Crystal; Case; Theory; Remark; Ionisation energy (from the bulk band edge, mean of both faces) [eV]
a free-standing (001) film of 6 cation layers cut from monoclinic (P21/c) ZrO2; with 1 × (3 O replaced by 2 N) on each face per 27 Å² cell; one-shot HSE06 on r2SCAN+rVV10 orbitals and geometries; "this method missed its lab check; the k-mesh can miss a band edge"; 8.63
m-HfO₂ (110) slab in vacuum (P21/c, 8 cation layers); double-sided H₂O adsorption, 4 per side per 38 Å² cell; one-shot HSE06 on r2SCAN+rVV10 orbitals and geometries; "this method missed its lab check; some molecules are loosely bound and turn easily; sensitive to the arrangement of H; the k-mesh can miss a band edge"; 7.42